{"compound": "gaseous TiMeCl3⁺", "system": "doublet, cation of: trichloro(methyl)titanium", "method": "ωB97X-D3(BJ)", "charge on the Ti atom from Hirshfeld population analysis (HPA) [e]": 0.56, "sum of Hirshfeld atomic charges over the CH3 ligand [e]": 0.38, "Hirshfeld atomic charge of each Cl [e]": 0.02, "net Hirshfeld spin population at the Ti site": 0.28, "Hirshfeld spin population on CH₃": 0.74, "Hirshfeld spin on each Cl": -0.01}
{"compound": "gaseous TiCp2Me2⁺", "system": "doublet, cation of: bis(cyclopentadienyl)dimethyltitanium", "method": "ωB97X-D3(BJ)", "charge on the Ti atom from Hirshfeld population analysis (HPA) [e]": 0.39, "least positive Hirshfeld charge on one cyclopentadienyl ligand [e]": 0.24, "most positive Hirshfeld charge on one cyclopentadienyl ligand [e]": 0.25, "minimum Hirshfeld partial charge on any one CH3 ligand [e]": -0.11, "highest Hirshfeld charge on any one methyl ligand [e]": 0.23, "net Hirshfeld spin population at the Ti site": 0.21}
{"compound": "gaseous TiCl(OMe)⁺", "system": "doublet, cation of: chloro(methoxo)titanium", "method": "ωB97X-D3(BJ)", "charge on the Ti atom from Hirshfeld population analysis (HPA) [e]": 1.03, "charge on the Cl atom from Hirshfeld population analysis (HPA) [e]": -0.08, "Hirshfeld charge on the methoxy ligand [e]": 0.05, "net Hirshfeld spin population at the Ti site": 1.02, "net Hirshfeld spin population at the Cl site": 0.01, "Hirshfeld spin density on the methoxy group": -0.02}
{"compound": "gaseous TiI", "system": "name: titanium monoiodide", "method": "ωB97X-D3(BJ)", "charge on the Ti atom from Hirshfeld population analysis (HPA) [e]": 0.28, "charge on the I atom from Hirshfeld population analysis (HPA) [e]": -0.28, "net Hirshfeld spin population at the Ti site": 2.94, "net Hirshfeld spin population at the I site": 0.07}
{"compound": "gaseous TiCpMe⁻", "system": "quartet, anion of: (cyclopentadienyl)(methyl)titanium", "method": "ωB97X-D3(BJ)", "remark": "a ground state's spin is unsure; more diffuse functions might bind the anion more", "charge on the Ti atom from Hirshfeld population analysis (HPA) [e]": 0.01, "Cp ligand charge (Hirshfeld) [e]": -0.56, "sum of Hirshfeld atomic charges over the CH3 ligand [e]": -0.44, "net Hirshfeld spin population at the Ti site": 2.43, "Cp spin population (Hirshfeld)": 0.50, "Hirshfeld spin population on CH₃": 0.07}
{"compound": "gaseous Ti(NEtMe)2", "system": "name: bis(ethylmethylamido)titanium", "method": "ωB97X-D3(BJ)", "charge on the Ti atom from Hirshfeld population analysis (HPA) [e]": 0.32, "Hirshfeld charge on each ethylmethylamido ligand [e]": -0.16, "net Hirshfeld spin population at the Ti site": 1.88, "Hirshfeld spin population on each ethylmethylamido ligand": 0.07}
{"compound": "gaseous TiCl3(NSi2H6)⁻", "system": "doublet, anion of: trichloro(disilylamido)titanium", "method": "ωB97X-D3(BJ)", "charge on the Ti atom from Hirshfeld population analysis (HPA) [e]": 0.32, "Hirshfeld atomic charge of each Cl [e]": -0.30, "Hirshfeld charge on the disilylamido ligand [e]": -0.42, "net Hirshfeld spin population at the Ti site": 0.89, "Hirshfeld spin on each Cl": 0.02, "Hirshfeld spin population on the disilylamido ligand": 0.03}
{"compound": "gaseous TiF4⁻", "system": "doublet, anion of: titanium tetrafluoride", "method": "ωB97X-D3(BJ)", "charge on the Ti atom from Hirshfeld population analysis (HPA) [e]": 0.46, "Hirshfeld atomic charge of each F [e]": -0.36, "net Hirshfeld spin population at the Ti site": 0.91, "Hirshfeld spin on each F": 0.02}
{"compound": "gaseous Ti(vinyl)(OMe)3", "system": "name: trimethoxo(vinyl)titanium", "method": "ωB97X-D3(BJ)", "charge on the Ti atom from Hirshfeld population analysis (HPA) [e]": 0.61, "q_Hirshfeld(vinyl) [e]": -0.17, "charge on each OCH3 ligand (Hirshfeld) [e]": -0.15}
{"compound": "gaseous Ti(OiPr)2", "system": "name: diisopropoxotitanium", "method": "ωB97X-D3(BJ)", "charge on the Ti atom from Hirshfeld population analysis (HPA) [e]": 0.45, "Hirshfeld charge on each isopropoxo ligand [e]": -0.23, "net Hirshfeld spin population at the Ti site": 1.95, "Hirshfeld spin population on each isopropoxo ligand": 0.02}
{"compound": "gaseous TiCl3(NH2)⁺", "system": "doublet, cation of: amidotrichlorotitanium", "method": "ωB97X-D3(BJ)", "charge on the Ti atom from Hirshfeld population analysis (HPA) [e]": 0.56, "Hirshfeld atomic charge of each Cl [e]": 0.01, "Hirshfeld charge on the NH2 ligand [e]": 0.41, "net Hirshfeld spin population at the Ti site": 0.00, "lowest spin population on an individual chlorine atom from Hirshfeld analysis": 0.01, "maximum Hirshfeld net spin (α − β) at any one chlorine centre": 0.06}
{"compound": "gaseous TiHCl3⁻", "system": "doublet, anion of: trichlorohydridotitanium", "method": "ωB97X-D3(BJ)", "charge on the Ti atom from Hirshfeld population analysis (HPA) [e]": 0.20, "charge on the H atom from Hirshfeld population analysis (HPA) [e]": -0.20, "algebraically smallest Hirshfeld charge of an individual chlorine atom [e]": -0.34, "most positive stockholder (Hirshfeld) charge of any Cl atom [e]": -0.32, "net Hirshfeld spin population at the Ti site": 0.92, "net Hirshfeld spin population at the H site": 0.00}